{"formula": "interstitial H near the interface of ZrO2/SiO2 on Si(001)", "case": "amorphous SiO2 at its second interface with ZrO2 (interface 3), 2.7 Å into the SiO2, with 1 O bond(s) at charge +1 and 1 Si bond(s) at charge -1", "xc": "HSE06", "remark": "one site in one model", "net spin moment (charge state -1) [μB]": 0.00, "length of the H atom's shortest bond, to Si (charge state -1) [Å]": 1.462, "intrinsic atomic orbital (IAO) charge of the H atom (charge state -1) [e]": -0.16}
{"formula": "intralayer B interstitial in free-standing monolayer 1T-SnS2", "xc": "HSE06", "remark": "such sites, shapes and spins missed their lab check", "net spin moment (charge 0) [μB]": 1, "distance from the B atom to its nearest neighbour, S (charge 0) [Å]": 1.92, "Bader charge of the B atom (charge 0) [e]": 1.04, "net spin moment (charge -1) [μB]": 0.0, "distance from the B atom to its nearest neighbour, S (charge -1) [Å]": 1.89, "Bader charge of the B atom (charge -1) [e]": 1.06}
{"formula": "Ti on Al's site near the interface of amorphous Al2O3 on amorphous InGaZnO4", "case": "0.5 Å into the amorphous Al2O3 from interface 2, at a site bonded to 4 O", "xc": "HSE06", "remark": "one site in one model", "net spin moment (charge state +1) [μB]": 0.00, "length of the Ti atom's shortest bond, to O (charge state +1) [Å]": 1.747, "intrinsic atomic orbital (IAO) charge of the Ti atom (charge state +1) [e]": 1.55}
{"formula": "O_i near the o-Hf0.5Zr0.5O2(100)/a-Al2O3 interface", "case": "distance to interface 1 = 2.4 Å, in a-Al2O3, CN(Al) = 4 at q = 0, CN(Al) = 3 at q = -2", "xc": "HSE06", "remark": "one site in one model", "net spin moment (charge state -1) [μB]": 1, "length of the O atom's shortest bond, to Al (charge state -1) [Å]": 1.778, "intrinsic atomic orbital (IAO) charge of the O atom (charge state -1) [e]": -0.78, "largest Hirshfeld spin of one atom, on O (charge state -1) [μB]": 0.54}
{"formula": "one bromine atom on free-standing monolayer hexagonal BN with a B monovacancy whose 3 surrounding atoms are replaced by O", "case": "permeation TS", "xc": "rev-vdW-DF2 on r²SCAN+rVV10 geometries", "remark": "bonds of the sheet break open", "net spin moment [μB]": 1}
{"formula": "V_O + F near the interface of m-HfO2(001) on amorphous SiO2", "case": "d = 0.8 Å from interface 2 into m-HfO2", "xc": "HSE06", "remark": "one site in one model", "net spin moment (charge state 0) [μB]": 1, "length of the F atom's shortest bond, to Hf (charge state 0) [Å]": 2.048, "intrinsic atomic orbital (IAO) charge of the F atom (charge state 0) [e]": -0.44, "largest Hirshfeld spin of one atom, on Hf (charge state 0) [μB]": 0.46}
{"formula": "an O vacancy near the interface of SiO2 on relaxed Si0.25Ge0.75(001)", "case": "1.6 Å into the amorphous SiO2 from interface 2, at a site bonded to 2 Si", "xc": "HSE06", "remark": "one site in one model", "net spin moment (charge state 0) [μB]": 0.00, "shortest distance across the vacancy, Si-Si (charge state 0) [Å]": 2.41}
{"formula": "S_O near the amorphous HfO2/MoS2 monolayer heterointerface", "case": "within a-HfO2, 0.9 Å beyond interface 2, first shell of 3 Hf", "xc": "HSE06+D3(BJ)", "remark": "one site in one model", "net spin moment (charge state +2) [μB]": 0.00, "length of the S atom's shortest bond, to O (charge state +2) [Å]": 1.754, "intrinsic atomic orbital (IAO) charge of the S atom (charge state +2) [e]": -0.02}